First-principles data

At the r2SCAN level, the PtCu2 (11-20) surface (P-3m1) (8.0 Å thick) shows a workfunction of 4.73 eV. According to MS-B86bl, the (110) surface of TiAgAl2 (P4mm) (6.3 Å film) has a workfunction of 4.04 eV. At the r2SCAN level, the In3Sb2 (10-10) surface (P-3m1) (4.2 Å thick) shows a workfunction of 4.20 eV. At the r2SCAN-L level, the (100) surface of La5P4S (I4/mmm) (8.4 Å film) shows a workfunction of 2.54 eV. According to HSE06, the LaAlGe2 (001) surface (Cmcm) (4.7 Å thick) has a workfunction of 4.05 eV. According to PBEsol, the SrYZn2Ga2 (11-20) surface (P-3m1) (6.7 Å thick) has a workfunction of 3.87 eV. According to r2SCAN, the TaMoN2 (11-20) surface (P-3m1) (8.6 Å thick) has a workfunction of 3.66 eV. At the r2SCAN level, the (101) surface of Ba4SnP (P4/mmm) (13.7 Å film) shows a workfunction of 1.67 eV. At the rMS-RPBEl level, a film with its surfaces parallel to the (001) planes of IrRh2 (approximately 11 Å thick, with Pt on the outermost Ir sites) shows a workfunction of 5.25 eV. According to vdW-DF-C09, the ScNi2Ge2 (100) surface (I4/mmm) (7.7 Å thick) has a workfunction of 4.24 eV. According to AM05, the (110) surface of RuNiCuAl2 (I4mm) (8.4 Å film) has a workfunction of 4.67 eV. At the PBEsol level, a (110) film of MgScAu2 (about 9 Å thick, with Cu for the outermost Au) shows a workfunction of 3.54 eV. According to r2SCAN, a free-standing 2D crystal of Ni2AsSe2 (P63/mmc) (1L) has a workfunction of 5.33 eV. According to AM05, the double perovskite La2FeCoO6 (11-20) surface (R-3) (5.4 Å thick) has a workfunction of 4.47 eV. According to r2SCAN+SOC, the (10-10) surface of Hf6AlAs2 (P-62m) (6.3 Å film) has a workfunction of 3.83 eV. At the HSE06 level, a (110) film of Ca3Pd2Au (about 7 Å thick, with Hg for the outermost Au) shows a workfunction of 3.05 eV. According to HSE06, the ZrNbCAs (11-20) surface (P-3m1) (8.4 Å thick) (remark: doubtful: the differences between the cells may be largely numerical noise or rounding) has a workfunction of 3.93 eV. At the PBEsol level, the fluorite NpO2 (311) surface (8.0 Å thick) (remark: doubtful) shows a workfunction of 3.21 eV. According to PBEsol, the SrFeO2Cl (100) surface (C2/m) (9.5 Å thick) (remark: not the ground state) has a workfunction of 4.61 eV. At the r2SCAN+rVV10 level, the TaNiGe (001) surface (Pnma) (3.6 Å thick) shows a workfunction of 4.19 eV. According to r2SCAN+SOC, the Ca3Sc2HfAs6 (010) surface (C2/m) (17.7 Å thick) has a workfunction of 4.21 eV. According to HSE12, the Au8Sn (001) surface (I4/mmm) (4.1 Å thick) has a workfunction of 4.96 eV. At the r2SCAN level, the (100) surface of CaNi2Cu4 (I4/mmm) (9.3 Å film) shows a workfunction of 4.17 eV. At the HSE06 level, the Ag3Sn (100) surface (I4/mmm) (6.3 Å thick) shows a workfunction of 4.23 eV. According to HSE06, the RhBi4 (110) surface (P4/nbm) (19.9 Å thick) has a workfunction of 3.98 eV. According to r2SCAN, a (110) film of La2AuCu (about 8 Å thick (on the ordered crystal's own axes)) has a workfunction of 2.92 eV. According to HSE06, the Ti3Nb2C4 (001) surface (C2/m) (19.6 Å thick) has a workfunction of 3.36 eV. According to HSE06, the AlB2-type YB2 (10-11) surface (P6/mmm) (11.4 Å thick) has a workfunction of 3.19 eV. At the r2SCAN level, the (11-20) surface of Sc3HfC2Sb2 (P3m1) (5.1 Å film) shows a workfunction of 3.84 eV. At the HISS+SOC level, the RuIrCuAl (110) surface (P4mm) (6.1 Å thick) shows a workfunction of 4.89 eV. According to HISS, the K2PdS2 (100) surface (Immm) (5.4 Å thick) has a workfunction of 2.54 eV. At the PBEsol level, the (100) surface of LaRuIrGa2 (I-4m2) (6.5 Å film) shows a workfunction of 4.11 eV.